Computed values

fluorinated m-HfO2(-111) at a coverage of 18.3 F atoms nm⁻², surface O atom (bonded to 3 Hf; 3.2 Å below the adsorbate-free surface's top heavy atom; one of 3 alike) beside intact adsorbed HfCp(NMe2)3, adsorbed at a surface density of 0.76 × 10¹⁴ per cm² / r2SCAN+rVV10 (remark: the surface is metastable, as it has a lower form; a bond of the surface opens) / min. O-Hf bond distance 2.05 Å / maximum bond distance r_max(O–Hf) 2.18 Å